Computed values

H_i near the a-La2O3/a-SiO2 interface (interface 1, depth 5.5 Å into a-La2O3, CN(La) = 1 and CN(O) = 1 for charge +2, CN(La) = 4 for charge -1) was studied in HISS (remark: one site in one model; the glass itself may hold the carrier; includes a wider rearrangement of the stack; not converged with the cell's size; its depth differs with its charge; the same calculation in HSE06 missed its lab check), where its transition level above valence band of amorphous La2O3 (+2/+1) equals 0.54 eV.